DFT results

Calculations on tantalum grain-boundary diffusion along the CSL Σ5 (210)[001] symmetric tilt boundary in face-centred cubic iridium with r2SCAN (remark: this method missed its lab check) yield a substitutional tantalum energy relative to the most stable tantalum state there of 0.00 eV, an energy of the Ta–vacancy pair on the Ir lattice sites above the Ta ground-state configuration there of 1.16 eV and an interstitial or interstitialcy Ta defect energy, with the most stable Ta state there as zero of 1.70 eV.
With PBEsol, we obtain for Ta diffusion along the symmetric tilt grain boundary of hcp Ru with boundary plane (202̄1) and tilt axis [12̄10] (remark: the same calculation in r2SCAN missed its lab check) a substitutional tantalum energy relative to the most stable tantalum state there of 0.00 eV and an energy of the Ta–vacancy pair on the Ru lattice sites above the Ta ground-state configuration there of 1.38 eV.
Calculations on Ta diffusion in bulk Mo with PBEsol (remark: the same calculation in r2SCAN missed its lab check) yield a substitutional tantalum energy relative to the most stable tantalum state there of 0.00 eV and an energy of the Ta–vacancy pair on the Mo lattice sites above the Ta ground-state configuration there of 2.98 eV.
Calculations on tantalum grain-boundary diffusion along the CSL Σ5 (310)[001] symmetric tilt boundary in face-centred cubic rhodium with RPBE (remark: the same calculation in r2SCAN missed its lab check) yield a substitutional tantalum energy relative to the most stable tantalum state there of 0.00 eV, an energy of the Ta–vacancy pair on the Rh lattice sites above the Ta ground-state configuration there of 1.24 eV and an interstitial or interstitialcy Ta defect energy, with the most stable Ta state there as zero of 0.99 eV.